Calculated properties

Cu2SiTe3 (100) (Cmc2_1) by DFT (r2SCAN) => surface formation energy 0.25 J m⁻²
Li2SrBr4 (P4122) by DFT (r2SCAN) => G-modulus 8 GPa, elastic modulus (E) 20 GPa
Cu3AsO4 (I-42m) by HSE06+D3 => calculated minimum direct band gap 0.70 eV, calculated energy gap including spin-orbit interaction 0.52 eV, ρ 5.78 g/cm3, energy above the convex hull of competing phases 150 meV per atom
Na12BiNb3O16 (R3m), neutral O vacancy by DFT (r2SCAN) => M_tot(with vacancy) − M_tot(pristine) 0.00 Bohr magnetons
Na2GaIO6 (P2_1/c) by DFT (r2SCAN) => ρ 5.31 g/cm3, energy above the convex hull of competing phases 27 meV per atom
Li2Co12Ni7 (P2/m) by DFT (r2SCAN) (remark: the magnetic order is undecided) => magnetization M 1.22 μ_B/atom
litidionite (KNaCuSi4O10) by DFT (r2SCAN) => G-modulus 31 GPa, elastic modulus (E) 76 GPa
BaLa3Al4O12 (Im-3m), (310) surface by DFT (r2SCAN) => surface formation energy 1.27 J m⁻²
ReSi15N32 (R-3) by hybrid DFT (HSE06) => calculated Eg 2.81 eV
Sc4Sn3 (I-43d) by r²SCAN+rVV10 => magnetization M 0.00 μ_B/atom
Er4Os7Ge6 (Im-3m) by DFT (r2SCAN) => E_form -0.49 eV/atom
Hf(SeO3)2 (Pa-3) by r²SCAN+rVV10 => E_form -1.82 eV/atom